DFT results

MgCd3TeSe3 in R3m
functional: MACE-MPA-0 (machine-learned potential)
C44: 11.83 GPa
isotropic Poisson ratio (VRH): 0.340
polycrystalline P-wave velocity: 3.422 km s⁻¹
transverse acoustic velocity vT in polycrystalline form: 1.686 km s⁻¹
Debye temperature derived from elastic moduli: 179.3 K

VRe intermetallic in P21/m, sheared by +1.5% between the [010] and [100] axes
functional: MVS
DOS within ~0.2 eV of EF: 0.517 states/eV per atom
Fermi velocity averaged over the Fermi surface: 5.373 10⁵ m/s